Crystal, System, Functional, Remark, Harmonic frequency [1/cm]
Q³ α-cristobalite SiO2(101) surface (4.9 SiOH nm⁻²), "band of the bend of OH bonded to Si (the 2nd highest in wavenumber of 6 such; one mode per cell) at the reacting site before the step Si-O-H* + HfCl4 → Si-O-HfCl3* + HCl (earlier: SiCl4 binds at O-H and loses Cl as HCl, then H2O replaces the grafted group's Cl with OH, releasing HCl (three times)), in-plane cell area of 1.6 nm²", rev-vdW-DF2, such values missed their lab check in r2SCAN+rVV10, 1075